DFT results

Formula; Space group; System; Method; Remark; log10 of the vacancy-to-host-atom ratio at which half of the helium is trapped at 100 °C; log10 of the vacancy-to-host-atom ratio at which half of the helium is trapped at 400 °C; log10 of the vacancy-to-host-atom ratio at which half of the helium is trapped at 800 °C
Ti2N; P42/mnm; He trapped at a vacancy of Ti; r2SCAN; not checked against measurements; -25.4; -13.9; -8.6
tantalum heminitride (Ta2N); P-31m; one He atom captured by the N monovacancy, the lowest of the inequivalent N sites; r2SCAN; not checked against measurements; -16.0; -9.0; -5.7
Mo3Si; Pm-3n; He trapped at a vacancy of Mo; PBEsol on rescaled r2SCAN geometries; not checked against measurements; -55.2; -30.6; -19.2
palladium (Pd); Fm-3m; bound vacancy–helium pair; r2SCAN; "not checked against measurements; run without spin, though r2SCAN would give the crystal moments"; -35.2; -19.0; -11.5